Computed values

Q: What does GGA-PBE give for a Cd$_{\mathrm{i}}^{×}$ center in ordered Cd$_{0.5}$Zn$_{0.5}$Se (Pmc2$_1$) (supercell size: 32 atoms)?
A: The maximum host-atom displacement is 0.181 Å.

Q: What does GGA-PBEsol give for a Rb$_{\mathrm{i}}^{×}$ center in RbKTiCl$_6$ (F$\bar{4}$3m) (supercell size: 36 atoms)?
A: The maximum host-atom displacement is 1.494 Å.